{"compound": "PdSiTi", "space_group": "Pnma, orthorhombic", "system": "r²SCAN geometry, b < a < c setting", "method": "LAK + Boltzmann transport with a constant relaxation time", "remark": "the same calculation in r2SCAN missed its lab check on Hall coefficients for a constant mean free path; a component's sign depends on the scattering that is assumed", "low-field ordinary Hall constant at 295 K for a field applied along the a direction (positive if hole-like) [×10⁻¹⁰ m³/C]": -22.5, "ordinary Hall coefficient for B ∥ b and ω_cτ ≪ 1 at 295 K (R_H < 0 for electrons) [×10⁻¹⁰ m³/C]": 56.0, "normal Hall coefficient at 295 K in a weak magnetic field parallel to c (negative for n-type conduction) [×10⁻¹⁰ m³/C]": -18.5, "direction-averaged initial slope dρ_H/dB of the ordinary Hall resistivity at 295 K (negative if electron-like) [×10⁻¹⁰ m³/C]": 5.01}